- MnSbO2(PO4) (Pbcn): r2SCAN+U formation energy -2.08 eV per atom
- NiPuF6 (R-3): r2SCAN+U formation energy -3.24 eV per atom
- NaLi2CoF6 (P1): r2SCAN+U formation energy -2.75 eV per atom
- C9H7N5 (P-1): r2SCAN+rVV10 formation energy 0.12 eV per atom
- Sr3Ni6Si2P4 (Immm): r²SCAN formation energy -0.79 eV per atom
- Y8SiSe4S3 (R-3m): r²SCAN formation energy -2.02 eV per atom
- Mn3Cr2Ti(PO4)6 (P1): r2SCAN+U formation energy -2.42 eV per atom
- Tl3V2F7 (I4/mmm): r2SCAN+U formation energy -2.48 eV per atom
- C11H9Cl2N3O (P-1): r2SCAN+rVV10 formation energy -0.10 eV per atom
- K2Ag2GeBr6 (C2/m): r2SCAN+rVV10 formation energy -0.97 eV per atom
- Zr6RuIn2 (P-62m): r²SCAN formation energy -0.36 eV per atom
- V7Rh (I4/mmm): r²SCAN formation energy -0.21 eV per atom
- Pt5HgP (P4/mmm): r²SCAN formation energy -0.25 eV per atom
- BaSn2Bi (Cm): r2SCAN+rVV10 formation energy -0.55 eV per atom
- Sr2Eu(BO3)2 (C2/m): r²SCAN formation energy -3.03 eV per atom
- Ni2CrTe3 (P2_1/m): r2SCAN+rVV10 formation energy -0.24 eV per atom
- SrCaNi4Sn2 (P-6m2): r²SCAN formation energy -0.33 eV per atom
- Pt5Ge2 (C2/c): r²SCAN formation energy -0.36 eV per atom
- Li3Ca2IrO6 (C2/m): r²SCAN formation energy -2.13 eV per atom
- ScZrCoRh (F-43m): r²SCAN formation energy -0.64 eV per atom
- SrCo(SO4)2 (R-3): r2SCAN+U formation energy -2.01 eV per atom
- Ag3Au7Al2 (P-1): r²SCAN formation energy -0.14 eV per atom
- Nd2NiO4 (I4/mmm): r2SCAN+U formation energy -2.95 eV per atom
- SrPd4Ga2Al (R-3m): r²SCAN formation energy -0.73 eV per atom